DFT results

Within AM05, Ta$_2$PdAu$_3$ (space group P4mm, tetragonal) is found to have a density of states within about 0.2 eV of the Fermi energy of 0.623 states/eV per atom.